Simulation summary

With DLPNO-CCSD(T)/CBS//B3LYP-D4 plus ωB97M-V/SMD solvation, we obtain for the aqueous cleavage of the Si-O bond of Si(OH)3-OSiH3 (a cluster model of SiO2) by F⁻ (no further explicit waters, etchant at 1 mol/L, associative path) (remark: this method missed its lab check; with so few waters the separated reactants lie too high, so the etchant seems too reactive) a Gibbs energy of activation at 25 °C taken as the largest increase from the reactants or any preceding minimum of 42.2 kJ mol⁻¹ and a log10 of the Eyring rate constant per bond (s⁻¹) at 25 °C and 1 M etchant of 5.4.